Computed values

HfZrO4 [Cmmm], interstitial hydrogen / r2SCAN (remark: this charge state isn't settled) / nearest-neighbor H-Hf distance (charge state -5): 2.10 Å